Calculated properties

As dangling bond (backed by one As, one Ga and one In) with added SH near the interface of Al2O3 on As-terminated In0.5Ga0.5As(001), in the In0.5Ga0.5As layer, 1.3 Å from its lower arsenic-terminated (001) boundary with Al2O3 (interface 2) by DFT (r2SCAN) (remark: one site in one model; the passivant also bonds to other atoms; this method missed its lab check) => S-H bond length (charge state 0) 1.351 Å, harmonic S-H stretch wavenumber (charge state 0) 2571 cm-1, anharmonic S-H stretch wavenumber (charge state 0) 2449 cm-1, harmonic S-D stretch wavenumber (charge state 0) 1846 cm-1, anharmonic S-D stretch wavenumber (charge state 0) 1783 cm-1